DFT results

CsK3Ag2SbBi (Pm, no. 6) by r²SCAN+rVV10 (remark: doubtful) => hole conductivity effective mass (directional harmonic mean) 2.196 m0